DFT results

## MnNi3Te3Se (R3m)
GGA-PBEsol results
V/N: 20.8 Å^3/atom